Simulation summary

According to r²SCAN, In at the Σ7 (0001) twist grain boundary in hcp Ru (substituting for Ru 1.1 Å from the boundary plane, one solute atom per 1.33 nm²) (remark: this method missed its lab check) has a segregation energy from a substitutional site in bulk Ru (negative if bound) of -0.73 eV.